According to r2SCAN, a sheet of WMoS4 has an IP of 5.89 eV. According to HSE06@PBE, a 2D slab of lead sulfide has an IP of 4.88 eV.